Calculated properties

* AuTeO4 (space group Cmmm, No. 65): r²SCAN+rVV10 density of states at the Fermi level 0.37 per eV per atom
* YBa2GeS5 (space group Cmc21, No. 36): r²SCAN+rVV10 density of states at the Fermi level 0.038 per eV per atom
* sudburyite (palladium antimonide) (space group P63/mmc, No. 194): DFT-r2SCAN density of states at the Fermi level 0.41 per eV per atom
* Hf3SnC2 (space group P63/mmc): DFT-r2SCAN density of states at the Fermi level 0.26 per eV per atom
* Cu7Au3Al4 (space group C2/m): DFT-r2SCAN density of states at the Fermi level 0.28 per eV per atom
* PrCuCd (space group P-62m): DFT-r2SCAN density of states at the Fermi level 0.87 per eV per atom
* Ba2PtZn3 (space group Fmmm): DFT-r2SCAN density of states at the Fermi level 0.57 per eV per atom
* Co3Ce2Ge5 (space group Ibam, No. 72): DFT-r2SCAN density of states at the Fermi level 0.67 per eV per atom